DFT results

[DFT (LDA)] InGaS2 in Pmn21, neutral In vacancy, 32-atom cell, from the pure elements (remark: doubtful: it includes the strain energy of another functional's geometry): ΔEf = 3.38 eV